S5 Se3 Sn3 Ti1 (#1); HSE06+D3(BJ); density of electronic states g(E) within roughly 0.4 eV on either side of the Fermi level 0.078 states/eV per atom
InGa7Se5S3 (P3m1), neutral Ga interstitial, 48-atom cell; HSE06+D3(BJ); calculated E_gap (HOMO-LUMO) 0.000 eV
Ag5 Au3 Pd1 Sn3 (#156), neutral vacant Ag site (Va_Ag) (site 3 of 5), cell size N_atoms = 48; HSE; density of electronic states g(E) within roughly 0.4 eV on either side of the Fermi level 0.294 states/eV per atom
Sn2 Y1 Zn2 (#63), (001)-oriented surface, 4.3 Å thin film; LDA (remark: doubtful: it includes the strain energy of another functional's geometry); surface energy γ 1.2 J/m^2
Mg3 Mn1 O4 (#65), Fe dopant on a Mn site (Fe_Mn), 1 out of 8; r²SCAN; a 6.042 Å; lattice parameter b 8.542 Å; c lattice constant 3.001 Å; mean dopant-site bond length (CN = 6) 2.156 Å; relative change in mean atomic volume -0.288 %
ScGaN2 (Cm), (010) surface, 5.1 Å film; HISS; calculated direct band gap 3.057 eV
Cr3 Fe1 (#166); r²SCAN (remark: without LO-TO splitting); top zone-centre optical mode 351 cm⁻¹
Ca2 La1 Ni1 (#99), (110)-oriented surface, 5.0 Å thin film; r²SCAN; surface energy γ 0.6 J/m^2